DFT results

unsupported 6-cation-layer ZrO2 (001) slab cleaved from the antipolar Pbca phase, indexed on a 10.1 × 5.3 × 5.1 Å cell, bare, doped with 1 Al for Zr and 1 interstitial H per 53 Å² cell, dopants in the middle layers; r²SCAN on r²SCAN+rVV10 geometries (remark: not checked against measurements; includes a lasting rearrangement of the host; includes a rearrangement of a face); solution energy (taking up corundum and H2O and giving off monoclinic ZrO2): 0.833 eV per Al; magnitude of the change on doping in the vacuum-level step: 1.07 eV